First-principles data

| Crystal | Case | Method | Remark | Result |
|---|---|---|---|---|
| a-InGaZnO (In:Ga:Zn = 1:4:1) | In atom (bonded to 5 O; 2.97 Å from the defect) at interstitial H (charge +1; as a hydroxyl; nearest metals Ga at 2.5 Å, Zn at 2.5 Å, In at 3.0 Å, Ga at 3.4 Å and In at 3.4 Å) | HSE06 on r²SCAN geometries | such values missed their lab check, which had only other elements; a learned potential made the glass | ¹¹⁵In NMR quadrupolar coupling parameter C_Q 235 MHz |
| a-InGaZnO (In:Ga:Zn = 1:1:2) | In atom (bonded to 5 O; 2.84 Å from the defect) at interstitial H (charge +1; as a hydroxyl; nearest metals Ga at 2.4 Å, Ga at 2.6 Å, In at 2.8 Å, Zn at 3.1 Å and In at 3.3 Å) | HSE06 on r²SCAN geometries | such values missed their lab check, which had only other elements; a learned potential made the glass | ¹¹⁵In NMR quadrupolar coupling parameter C_Q 312 MHz |
| amorphous indium zinc oxide with an atomic In:Zn ratio of 5:1 | In atom (bonded to 5 O at 2.06 to 2.29 Å), sample 1, generated by quenching, no defect introduced | LAK on r²SCAN geometries | such values missed their lab check, which had only other elements; a learned potential made the glass | ¹¹⁵In NMR quadrupolar coupling parameter C_Q -278 MHz |
| a-InGaZnO₄ obtained at a quenching rate of 3 K ps⁻¹ | In atom (bonded to 6 O at 2.09 to 2.29 Å) (the lower in coupling of 2 such), sample 8, generated by quenching, no defect introduced | LAK on r²SCAN geometries | such values missed their lab check, which had only other elements; a learned potential made the glass | ¹¹⁵In NMR quadrupolar coupling parameter C_Q -239 MHz |
| amorphous indium zinc oxide with an atomic In:Zn ratio of 1:5 | In atom (bonded to 5 O; 3.76 Å from the defect) at an O vacancy holding one H (charge -1; as H on metal; the missing O was bonded to 4 Zn; nearest metals Zn at 1.8 Å, Zn at 1.9 Å, Zn at 2.4 Å, Zn at 2.6 Å and Zn at 3.2 Å) | LAK on r²SCAN geometries | such values missed their lab check, which had only other elements; a learned potential made the glass; it may ionize in a larger cell; metals trap two of the electrons, and in HSE06 such forms are almost never as stable as charge +1 | ¹¹⁵In NMR quadrupolar coupling parameter C_Q -108 MHz |
| amorphous In-Zn oxide (In:Zn = 1:2) | In atom (bonded to 6 O at 2.13 to 2.40 Å), defect-free, quenched sample 1 | r2SCAN | such values missed their lab check, which had only other elements; a learned potential made the glass; the sign means little, as η is near 1 | ¹¹⁵In NMR quadrupolar coupling parameter C_Q -147 MHz; electric field gradient asymmetry parameter 0.95 |
| a-InGaZnO (In:Ga:Zn = 4:1:1) | In atom (bonded to 5 O; to 6 O without the defect; 2.19 Å from the defect) at an O vacancy (charge 0; the missing O was bonded to 4 In; nearest metals In at 1.6 Å, In at 2.0 Å, In at 2.2 Å, In at 2.6 Å and Ga at 3.7 Å) | r2SCAN | such values missed their lab check, which had only other elements; a learned potential made the glass; it may ionize in a larger cell | ¹¹⁵In NMR quadrupolar coupling parameter C_Q 95 MHz; electric field gradient asymmetry parameter 0.87 |
| amorphous indium gallium oxide with an atomic In:Ga ratio of 3:1 | In atom (bonded to 6 O; 3.54 Å from the defect) at interstitial H (charge -1; as a hydroxyl; nearest metals In at 2.6 Å, In at 2.6 Å, In at 2.6 Å, In at 2.8 Å and In at 3.1 Å) | r2SCAN | such values missed their lab check, which had only other elements; a learned potential made the glass; it may ionize in a larger cell; metals trap two of the electrons, and in HSE06 such forms are almost never as stable as charge +1; includes a lasting rearrangement of the glass; the sign means little, as η is near 1 | ¹¹⁵In NMR quadrupolar coupling parameter C_Q -202 MHz; electric field gradient asymmetry parameter 0.94 |
| amorphous In-Ga-Zn oxide (In:Ga:Zn = 2:2:1) | In atom (bonded to 6 O at 2.13 to 2.35 Å), defect-free, quenched sample 1 | LAK on r²SCAN geometries | such values missed their lab check, which had only other elements; a learned potential made the glass | ¹¹⁵In NMR quadrupolar coupling parameter C_Q 194 MHz |
| a-InGaZnO (In:Ga:Zn = 2:1:1) | In atom (bonded to 5 O; to 6 O without the defect; 2.20 Å from the defect) at an O vacancy (charge 0; the missing O was bonded to 2 In, 1 Ga and 1 Zn; nearest metals Ga at 1.7 Å, In at 2.0 Å, In at 2.2 Å, Zn at 2.2 Å and Zn at 3.1 Å) | HSE06 on r²SCAN geometries | such values missed their lab check, which had only other elements; a learned potential made the glass; it may ionize in a larger cell | ¹¹⁵In NMR quadrupolar coupling parameter C_Q -146 MHz |
| amorphous indium gallium oxide with an atomic In:Ga ratio of 1:1 | In atom (bonded to 6 O at 2.07 to 2.45 Å), sample 2, generated by quenching, no defect introduced | r²SCAN with semicore states | such values missed their lab check, which had only other elements; a learned potential made the glass | ¹¹⁵In NMR quadrupolar coupling parameter C_Q -244 MHz |
| a-InGaZnO (In:Ga:Zn = 3:1:1) | In atom (bonded to 5 O at 2.09 to 2.18 Å), sample 3, generated by quenching, no defect introduced | HSE06 on r²SCAN geometries | such values missed their lab check, which had only other elements; a learned potential made the glass | ¹¹⁵In NMR quadrupolar coupling parameter C_Q 147 MHz |